First-principles data

Y3N2 (#166) by r2SCAN meta-GGA -> ρ 5.29 g/cm^3, signed distance to the hull of all other phases (positive above) 31 meV/atom, cohesive energy 5.92 eV atom⁻¹, DOS at E_F 0.40 per eV per atom
TiWRe (I4mm) by r2SCAN+rVV10 -> ρ 15.16 g/cm^3, signed distance to the hull of all other phases (positive above) 32 meV/atom, cohesive energy 7.43 eV atom⁻¹, DOS at E_F 0.40 per eV per atom